{"formula": "SnZnPb3S5", "sg": "R3m, #160", "xc": "MACE-MPA-0 (machine-learned potential)", "average volume per atom [Å³ per atom]": 25.4}
{"formula": "BiBa2Sb3S8", "sg": "Cm, #8", "xc": "MS-PBEl", "remark": "doubtful: it includes the strain energy of another functional's geometry", "formation energy from the elements [eV per atom]": -0.76}
{"formula": "Al2In3P2N2As", "sg": "Pm, #6", "case": "+2% uniaxial strain along [001]", "xc": "r²SCAN", "a [Å]": 6.570, "unit-cell edge length b [Å]": 3.790, "c-axis lattice parameter [Å]": 15.97, "ρ_calc [g/cc]": 4.753, "⟨dNN⟩ [Å]": 2.201, "shortest Al–neighbor distance in the first coordination shell [Å]": 1.898}
{"formula": "InNi2Ti2", "sg": "P4/mbm, #127", "xc": "vdW-DF-cx", "calculated bandgap [eV]": 0.00}
{"formula": "ordered Si0.5Sn0.5", "sg": "P3m1, #156", "xc": "GFN1-xTB (tight binding)", "C44 [GPa]": 20.89, "Poisson's ratio from the Hill-averaged bulk and shear moduli": 0.322, "empirical Vickers hardness estimate [GPa]": 3.599, "longitudinal sound velocity vl (polycrystalline) [km/s]": 4.516, "polycrystalline transverse sound velocity [km/s]": 2.312, "Debye temperature ΘD from the average sound velocity [K]": 256.0}
{"formula": "C6H6N2O2Se", "sg": "P-1, #2", "xc": "M05-2X", "calculated Eg (direct) [eV]": 6.210}
{"formula": "Sn2Ba", "sg": "P6/mmm, #191", "xc": "PBEsol+SOC", "calculated bandgap [eV]": 0.00}
{"formula": "Mo2TaHfGe2", "sg": "P4mm, #99", "xc": "HSE06", "average volume per atom [Å³ per atom]": 16.6}
{"formula": "MoHf4", "sg": "Fmmm, #69", "xc": "GGA-PBEsol", "formation energy from the elements [eV per atom]": 0.11}
{"formula": "Hf2GaAl3", "sg": "R-3m", "xc": "HSE03", "G_VRH [GPa]": 97.66, "polycrystalline Young's modulus (Hill) [GPa]": 231.8, "C11 [GPa]": 251.7, "C12 [GPa]": 57.48, "C13 [GPa]": 61.11, "C33 [GPa]": 247.2}
{"formula": "La4PSbAs2", "sg": "Cmmm", "case": "-1.5% biaxial strain in the (001) plane", "xc": "HSE06", "calculated bandgap [eV]": 0.00}
{"formula": "ordered Au2Sn0.5Ge0.5Sb", "sg": "Cmmm, #65", "xc": "vdW-DF-C09", "calculated bandgap [eV]": 0.00}
{"formula": "ordered GeSe0.25Te0.75", "sg": "Pmc21, #26", "case": "-1.5% biaxial strain in the (001) plane", "xc": "evGW0@r2SCAN", "remark": "doubtful: the gap is so narrow that the bands may be crossed or inverted", "calculated Eg (direct) [eV]": 0.312}
{"formula": "Au4Ge", "sg": "I4/m, #87", "xc": "PET-OMAD-S (machine-learned potential)", "average volume per atom [Å³ per atom]": 17.2}
{"formula": "ordered Mg0.5Zn0.5HfPt2", "sg": "R-3m, #166", "case": "-1.2% uniaxial strain along [0001]", "xc": "vdW-DF-cx", "density of states N(E) averaged over approximately EF ± 0.2 eV [states/eV per atom]": 0.482}
{"formula": "ordered Ba0.5Sr0.5Al2S4", "sg": "C222, #21", "case": "+1% biaxial strain in the (100) plane", "xc": "HSE06", "calculated bandgap [eV]": 4.90}
{"formula": "Au2V", "sg": "Cmcm, #63", "case": "+2.4% biaxial strain in the (010) plane", "xc": "vdW-DF2", "net magnetization [μB/atom]": 0.00}
{"formula": "Ta3SBr7", "sg": "Cm", "case": "+1.5% uniaxial strain along [010]", "xc": "HSE12", "lowest photon energy hν with α ≥ 10 μm⁻¹ [eV]": 1.991, "reflectivity R(λ = 589 nm) [%]": 25.41, "n(589 nm)": 2.768, "extinction coefficient at 589 nm": 0.804, "n(193 nm)": 2.321, "extinction coefficient at 193 nm": 0.774}
{"formula": "NaRbFrSb", "sg": "P-3m1, #164", "xc": "B1WC", "average volume per atom [Å³ per atom]": 43.2}
{"formula": "Sn2NbTiAs2", "sg": "P4mm, #99", "case": "+1.5% biaxial strain in the (001) plane", "xc": "GGA-PBEsol", "density of states N(E) averaged over approximately EF ± 0.2 eV [states/eV per atom]": 0.371, "energy relative to the unstrained structure [meV atom⁻¹]": 6.957, "average of the two in-plane principal stresses (tension taken as positive) [GPa]": 3.666}
{"formula": "Cu2InNiF8", "sg": "Cmmm", "xc": "rev-vdW-DF2", "ρ_calc [g/cc]": 4.899, "⟨dNN⟩ [Å]": 2.048, "a [Å]": 6.717, "unit-cell edge length b [Å]": 7.157, "c-axis lattice parameter [Å]": 6.382, "avg. NN distance at the Cu site (6 neighbors) [Å]": 2.121}
{"formula": "Ni3Pt3Hf2", "sg": "Pmmm, #47", "xc": "PBEsol+DMFT", "largest paramagnetic-state d-shell local moment at long times [μ_B]": 0.030, "highest instantaneous on-site magnetic moment of the d electrons [μ_B]": 1.012, "m*/m_band": 1.159}
{"formula": "Ta", "sg": "Im-3m, #229", "case": "+1% biaxial strain in the (111) plane", "xc": "r²SCAN", "density of states N(E) averaged over approximately EF ± 0.2 eV [states/eV per atom]": 1.302, "mean Fermi speed [10⁵ m/s]": 6.013, "energy relative to the unstrained structure [meV atom⁻¹]": 2.940, "average of the two in-plane principal stresses (tension taken as positive) [GPa]": 2.507}
{"formula": "Zn5BeSe2Te4", "sg": "P3m1, #156", "xc": "GGA-PBEsol", "hole conductivity effective mass (directional harmonic mean) [m_e]": 0.264}